{"compound": "cubic ordered Sc0.75In0.25N", "space_group": "Pm-3m, no. 221", "system": "P = 15 GPa", "method": "r2SCAN", "lowest optical phonon at the zone centre (negative if imaginary) [cm⁻¹]": 172.9}